Calculated properties

hybrid DFT (HSE06) gives CsRbSe [Pnma, no. 62] a calculated band gap Eg of 3.0 eV.
hybrid DFT (HSE06) predicts that PuOF [P4/nmm] has a calculated band gap Eg of 3.0 eV.
DFT (r2SCAN) predicts that Hf3InCN [P-3m1, no. 164] has a calculated band gap Eg of 0.0 eV.
hybrid DFT (HSE06) predicts that Sr2ScWO6 [P2_1/c, no. 14] has a calculated band gap Eg of 1.1 eV.